DFT results

When Y2Pt3GaSi4 in P-4m2 is calculated with r²SCAN, the shear modulus is 36.1 GPa.
We ran r²SCAN on AuCr4S8 in F-43m and found that its shear modulus is 17.1 GPa, its tensile modulus is 47.2 GPa and its universal anisotropic index is 2.7.
We ran r²SCAN on YSc2Au4Zn in No. 166 and found that its shear modulus is 16.7 GPa, its tensile modulus is 47.2 GPa and its universal anisotropic index is 11.
We ran r2SCAN+rVV10 on IrMoSe4 in No. 1 and found that its shear modulus is 25.8 GPa, its tensile modulus is 65.6 GPa, its transverse contraction ratio is 0.27, its density is 7.79 g cm⁻³, its hydrostatic bulk modulus is 35.6 GPa and its universal anisotropic index is 7.4.
When PtAuSbO6 in No. 15 is calculated with r²SCAN, the shear modulus is 58.0 GPa, the tensile modulus is 150 GPa, the transverse contraction ratio is 0.29, the density is 9.04 g cm⁻³, the hydrostatic bulk modulus is 94.3 GPa and the universal anisotropic index is 2.3.
We ran r²SCAN on ZrCo4Cu in No. 216 and found that its shear modulus is 38.5 GPa, its tensile modulus is 107 GPa and its universal anisotropic index is 0.36.
When Ti3NbIn2N2 in No. 156 is calculated with r²SCAN, the shear modulus is 96.5 GPa, the tensile modulus is 241 GPa, the transverse contraction ratio is 0.25, the hydrostatic bulk modulus is 158 GPa and the universal anisotropic index is 0.03.
When V3CrMn in No. 63 is calculated with r²SCAN, the shear modulus is 69.9 GPa, the tensile modulus is 179 GPa and the universal anisotropic index is 1.2.
We ran r²SCAN on BaY2Mg9 in No. 166 and found that its shear modulus is 23.2 GPa, its tensile modulus is 57.2 GPa, its transverse contraction ratio is 0.23, its hydrostatic bulk modulus is 36.0 GPa and its universal anisotropic index is 0.07.
When NbNiB3 in No. 63 is calculated with r²SCAN, the shear modulus is 132 GPa, the tensile modulus is 341 GPa and the universal anisotropic index is 0.93.
When VWCr2 in No. 123 is calculated with r²SCAN, the shear modulus is 86.1 GPa, the tensile modulus is 225 GPa and the universal anisotropic index is 0.79.
When WFe14Al in No. 123 is calculated with r²SCAN, the shear modulus is 60.3 GPa and the tensile modulus is 162 GPa.